Formula, Symmetry, Theory, Maximum local moment m_max [Bohr magnetons], Saturation magnetization [T], Magnitude of the spin polarization at the Fermi level [%], E(lowest non-FM order) − E(FM) [meV per magnetic atom]
cubic VO(OH), P2_13, r²SCAN+rVV10, 1.60, 0.76, 100, 59